Formula, Case, Method, Remark, Result
"rearranged form of fluorinated monoclinic HfO2(-111), with F, then modified (O replaced by 2 F: 0.8 per nm²)", "recoil ejection of HfF3 from the surface, kick along the outward normal to the group HfF3 as a whole, which has 3 Hf-F bonds to the surface and whose Hf lies 1.07 Å below the highest atom, 1.31 nm² cell at 0 K", r2SCAN, not checked against measurements, frozen-atom removal energy (to take neutral HfF3 far away with every atom frozen) 9.14 eV
hydroxylated monoclinic ZrO2(001) with 7.5 bridging OH per nm², "recoil ejection of H from the surface, kick along the outward normal to the H atom, which has 1 H-O bond to the surface and is outermost, 1.07 nm² cell at 0 K", r2SCAN+rVV10 on r2SCAN geometries, not checked against measurements, frozen-atom removal energy (to take neutral H far away with every atom frozen) 5.15 eV